Ga4 La1 Sc2 (Immm) / PBEsol / density of states within about 0.2 eV of the Fermi level: 0.664 states/eV per atom
KReCl6 (Fm-3m) / r2SCAN / magnetic moment: 0.25 μB per atom
I4 O1 S3 Zr2 (P1) / SevenNet-l3i5+D3(BJ) (machine-learned potential) / formation energy: -1.28 eV per atom
Hg5 Se1 Te4(100) (I-4), 20.3 Å thin film / r2SCAN / mean distance to the nearest neighbour: 2.699 Å / distance between the film's outermost nuclei: 20.03 Å / shortest distance between two atoms: 2.494 Å
Nb2 Ru6 Ta1 Ti3(10-10) (P-3m1), 11.4 Å thin film / HISS (remark: doubtful: it includes the strain energy of another functional's geometry) / surface energy: 2.79 J/m²
L12 Pt3Sn, Ge dopant on a Pt site (GePt), 1-in-24 replacement / HSE06 / density of states within about 0.4 eV of the Fermi level: 0.296 states/eV per atom
MgZn2O3 (Pmn21), (100) surface, 9.7 Å film / PBEsol / ionization energy: 5.65 eV
S1 Sn5 Te4(11-20) (R-3m), 4.4 Å thin film / HSE06 / electron affinity: 3.52 eV
Cr1 Na1 Se2(11-20) (R3m), 3.7 Å thin film / PBEsol / calculated band gap: 0.00 eV
La2ZrO5 (Cmcm), neutral Li interstitial, 32-atom cell / r2SCAN / largest shift of a host atom: 0.370 Å
As3 Ga4 P1 (P3m1), neutral Ga vacancy defect (VGa) (site 4 of 8), supercell of 48 atoms / r2SCAN / mean outward shift of the defect site's first shell of neighbours: -0.067 Å / largest shift of a host atom: 0.133 Å
Cl1 Hg1 In1 (I4/mmm), Zn dopant on an In site (ZnIn), 1-in-10 replacement / r2SCAN+SOC (remark: doubtful: it includes the strain energy of another functional's geometry) / substitution energy: 0.92 eV
N1 V1(110) (I41md), 6.6 Å thin film / HISS / ionization energy: 3.72 eV
Ni2 P2 U1 (I4/mmm), neutral P vacancy defect (VP), supercell of 25 atoms / optPBE-vdW / density of states within about 0.4 eV of the Fermi level: 1.282 states/eV per atom / spin polarisation near the Fermi level: 47.86 % / net spin moment of the cell: 7.908 μB / largest spin moment on one atom: 1.601 μB
Mo1 Zr5(101) (P4/mmm), 6.4 Å thin film / PBEsol / surface energy: 1.94 J/m²
Zr4NiP (P4/mcc), (101) surface, 6.1 Å film / PBEsol / surface energy: 1.93 J/m²
Au1 Ga2 Pd1 Sr1 (Cmme), neutral Pd vacancy defect (VPd), supercell of 30 atoms / r2SCAN / density of states within about 0.4 eV of the Fermi level: 0.440 states/eV per atom
Ag1 Pt1 Y1(010) (Cmcm), 4.8 Å thin film / HSE06 / density of states within about 0.2 eV of the Fermi level: 0.380 states/eV per atom
S1 Sn3 Zr5 (P63/mcm) / N12 / density of states within about 0.4 eV of the Fermi level: 0.532 states/eV per atom
chalcopyrite CdGeP2 (I-42d), Au dopant on a Ge site (AuGe), 1-in-10 replacement / BLYP (remark: doubtful: it includes the strain energy of another functional's geometry) / substitution energy: 1.56 eV
Al1 S2 Sn1 (R-3m) / SCAN+rVV10 (remark: doubtful: it includes the strain energy of another functional's geometry) / formation energy: -0.90 eV per atom
Ir1 Ru5 W2 (I4/mmm), neutral Ru vacancy defect (VRu) (next to 8 Ru and 4 W), 32-atom supercell, elemental reference states / r2SCAN / formation energy: 2.90 eV
KCrC4H4O10 (C2/m), neutral F interstitial, 40-atom cell / MGGAC / net spin moment of the cell: 5.008 μB / largest spin moment on one atom: 2.865 μB
SbInSeTe2 (R3m), sheet, 2 layers / rev-vdW-DF2 (remark: doubtful) / ionization energy: 4.68 eV
CuPt7Au (Imm2) / BEEF-vdW / density of states within about 0.4 eV of the Fermi level: 1.221 states/eV per atom
Al1 F6 Na1 Tl2 (Fm-3m) / CAM-B3LYP / calculated widest gap near the Fermi level: 8.611 eV / calculated gap between filled and empty levels: 8.611 eV
LaNi2SbN (Cmcm), (100) surface, 5.6 Å film / PBEsol / surface energy: 1.48 J/m²
Al1 Mn2 Si1(110) (P4/mmm), 4.1 Å thin film / LDA / density of states within about 0.2 eV of the Fermi level: 0.765 states/eV per atom / spin polarisation near the Fermi level: -51.63 % / largest spin moment on one atom: 3.021 μB
L12 Ni3Fe (Pm-3m), Pd substituting for Ni, 1 in 24 / PBEsol / density of states within about 0.4 eV of the Fermi level: 0.873 states/eV per atom / spin polarisation near the Fermi level: -60.11 % / net spin moment of the cell: 37.62 μB / largest spin moment on one atom: 2.902 μB
CaAg4P2 (P42/mnm), (001) surface, 10.2 Å film / HSE06 (remark: doubtful: it includes the strain energy of another functional's geometry) / surface energy: 0.74 J/m²
Nb1 Pt9 Zn2 (P4/mmm), Li dopant on a Zn site (LiZn), 1-in-4 replacement / HSE06 / density of states within about 0.4 eV of the Fermi level: 0.509 states/eV per atom
Ba4 Pd2 S1 Te1 (Imma) / PBEsol / energy of mixing from Ba2PdS and Ba2PdTe in the Imma structure: 38.99 meV/atom / hole mass (harmonic mean over directions): 0.191 m_e